According to HSE06, Al6 Ca1 Pd1 in No. 123 has a lowest optical phonon at the zone centre (negative if imaginary) of 107.7 cm⁻¹.
According to SevenNet-0 (machine-learned potential), Na2PbOTe in P4/mmm has a lowest optical phonon at the zone centre (negative if imaginary) of -178.4 cm⁻¹.
At the HSE06 level, niobium metal in No. 70 (+1.5% biaxial strain in the (010) plane) shows a lowest optical phonon at the zone centre (negative if imaginary) of 52.44 cm⁻¹.
According to PBEsol, L12 NbRu3 in Pm-3m (-1.6% biaxial strain in the (111) plane) has a lowest optical phonon at the zone centre (negative if imaginary) of 146.7 cm⁻¹.